Calculated properties

Re at the Σ19 (116)[1-10] symmetric tilt grain boundary in bcc Mo, one solute atom per 0.61 nm² by DFT-r2SCAN (remark: only its sign was checked against measurements) => change in Griffith work of interfacial separation per solute atom (Rice-Wang, negative if embrittling), solute at the energetically preferred site on either fracture surface 0.35 eV, Δ(2γ_int), solute at its most stable site on either fracture surface 0.09 J/m^2